Calculated properties

* H-saturated Si(100)-2×1 (two H per dimer, one on each Si), band of the rock of CH3 bonded to C (mixed with the C-C stretch of CH3 bonded to C; rock of CH3 bonded to N; the lower in wavenumber of 2 such; 3 modes per cell) at the reacting site after the step Si-H* + Hf(NEtMe)4 → Si-Hf(NEtMe)3* + HNEtMe, 1.2 nm² surface cell: GGA-PBEsol (remark: the product may have lower forms) harmonic wavenumber (intensity-weighted mean) 1046 cm-1
* aminated monoclinic HfO2(001) with surface densities of 3.8 bridging NH2/nm² and 3.8 bridging OH/nm², band of the rock of CH3 bonded to Si (mixed with the antisymmetric Si-C stretch of CH3 bonded to Si; the 2nd highest in wavenumber of 3 such; 2 modes per cell) at the reacting site after the step N-H* + SiMe3(NMe2) → N-SiMe3* + HNMe2, 1.1 nm² surface cell: rev-vdW-DF2 (remark: such values missed their lab check in r2SCAN+rVV10; the product may have lower forms) harmonic wavenumber (intensity-weighted mean) 736 cm-1